Computed values

Compound	Space group	Theory	Remark	Energy of mixing from SnCN2H5I3 and SnCN2H5Br3 in the Amm2 structure [meV/atom]
SnCN₂H₅IBr₂	Pm	PBEsol+D3	doubtful: the cell and its end members may not have kept one structure	10.74